First-principles data

compound & space group & case & theory & remark & result \\
\hline
Ti2RuFeO6 & Cm & - & MACE-MPA-0 (machine-learned potential) & doubtful: it relaxed to a cell whose proportions differ from the given one's by over 8% & average volume per atom 14.8 Å³ per atom \\
RhNiAgIn3 & Amm2 & -1% biaxial strain in the (001) plane & BEEF-vdW & - & average DOS within approximately ±0.2 eV of the Fermi level 0.467 states/eV per atom; avg. in-plane stress (+ = tension) -1.599 GPa \\
Mg$_{2}$Sc$_{2}$Hf & I4/mmm, No. 139 & on the lattice of Mg2Sc2Ti & r²SCAN & - & calculated bandgap 0.00 eV \\
CdSiO3 & P21/c & +2% uniaxial strain along [010] & AM05 & doubtful & harmonic mean of the directional hole effective masses 2.976 m_0 \\
Ga2TeSe2 & P1 & -2.4% biaxial strain in the (001) plane & r²SCAN & - & harmonic mean of the directional hole effective masses 0.336 m_0; energy relative to the unstrained structure 8.869 meV per atom; avg. in-plane stress (+ = tension) -2.177 GPa \\
Mn$_{3}$Fe$_{3}$Ga$_{2}$ & Pmmm, No. 47 & - & r2SCAN-L & - & net magnetic moment μ 1.50 μB/atom \\
K$_{2}$TiPoO$_{6}$ & Fm-3m, No. 225 & - & GGA-PBEsol & - & average volume per atom 12.8 Å³ per atom \\
Ti2Nb3Ru5 & P4/mmm & - & PET-OMat-S (machine-learned potential) & - & average volume per atom 15.5 Å³ per atom \\
Ni$_{2}$SnCuIn$_{2}$ & P-6m2, No. 187 & - & TM & doubtful: it includes the strain energy of another functional's geometry & formation energy from the elements 0.33 eV/atom \\
TiCrNi$_{6}$ & Pmm2, No. 25 & - & PBEsol+DMFT & - & calculated bandgap 0.00 eV \\
GaBi & I4/m, No. 87 & - & GGA-PBEsol & - & average volume per atom 25.3 Å³ per atom \\
Zn$_{4}$ScGaO$_{7}$ & P6$_{3}$/mmc, No. 194 & - & r²SCAN & - & formation energy from the elements -2.17 eV/atom \\
Ga$_{2}$Al$_{4}$P$_{5}$As & P3m1, No. 156 & - & GFN1-xTB (tight binding) & - & lowest zone-center optical phonon frequency (negative if imaginary) 44.19 cm⁻¹ \\
HfTiSnS6 & R-3 & +0.75% uniaxial strain along [11-20] & rev-vdW-DF2 & - & average volume per atom 21.7 Å³ per atom \\
La$_{2}$PdPtGa$_{4}$Al$_{8}$ & I4/mmm, No. 139 & - & AM05 & - & average DOS within approximately ±0.4 eV of the Fermi level 0.225 states/eV per atom \\
La2Cu2AlInGa4 & Pmm2 & +0.75% biaxial strain parallel to (100) & mBEEF & doubtful: the cell isn't fully relaxed & average DOS within approximately ±0.2 eV of the Fermi level 0.278 states/eV per atom; energy relative to the unstrained structure 1.704 meV per atom; avg. in-plane stress (+ = tension) 1.348 GPa \\